When Sr2Fe4GeP3 (Amm2, #38) is calculated with r²SCAN, the net moment is 0.00 μB per atom.

We ran HSE on chromatite (CaCrO4) and found that its energy of formation is -2.19 eV per atom. Experimentally, CaCrO4 (I41/amd) has a formation enthalpy of -1379 kJ/mol (tetragonal).

We ran r²SCAN on Ti6CdPb (Amm2, #38) and found that its energy of formation is -0.06 eV per atom.

When BiCoO3 (Pnma, #62) is calculated with r2SCAN+U, the energy of formation is -1.21 eV per atom.

We ran r²SCAN on Li3CrH6 (R-3) and found that its volume is 8.7 Å³ per atom.

We ran r2SCAN+rVV10 on Pb2Ni5O12 (P2/m, #10) and found that its largest atomic moment is 1.58 μB, its magnetisation is 0.00 T and its lead of parallel spins over the best other order is -5 meV per magnetic atom.

When Rb2RuO4 (Pnma) is calculated with r²SCAN, the largest atomic moment is 0.79 μB, the magnetisation is 0.00 T and the lead of parallel spins over the best other order is -4 meV per magnetic atom.

We ran r2SCAN+rVV10 on Cs2LiI3 (Cmcm) and found that its density is 4.16 g/cm³, its energy above competing phases is 1 meV/atom and its cohesive energy is 2.91 eV/atom.